We ran r²SCAN on a Ga atom (bonded to 4 O; 3.76 Å from the defect) at an O vacancy holding one H (charge +1; as H on metal; the missing O was bonded to 2 In and 1 Zn; nearest metals In at 2.1 Å, In at 2.1 Å, Zn at 2.7 Å, Zn at 3.6 Å and Zn at 3.6 Å) in a-InGaZnO$_{4}$ at a low density of 5.53 g/cm³ (remark: such values missed their lab check; a learned potential made the glass) and found that its quadrupole coupling C_Q of ⁷¹Ga is 19.4 MHz and its field-gradient asymmetry η is 0.47. When a Ga atom (bonded to 4 O at 1.83 to 1.90 Å) (the higher in coupling of 2 such) in amorphous 2:1:1 indium-gallium-zinc oxide (no defects, quench #7) is calculated with r2SCAN with semicore states (remark: such values missed their lab check; a learned potential made the glass), the quadrupole coupling C_Q of ⁷¹Ga is 20.8 MHz.